Calculated properties

We ran r2SCAN+rVV10 on TiMn2Ga (Fm-3m) (-1.2% biaxial strain in the (001) plane) (remark: doubtful) and found that its magnetic moment is 1.15 μ_B/atom.
When Cs4Au2SbAs (Amm2, #38) is calculated with PET-OMat-S (machine-learned potential) (remark: without LO-TO splitting), the highest optical phonon frequency at Γ is 191 1/cm.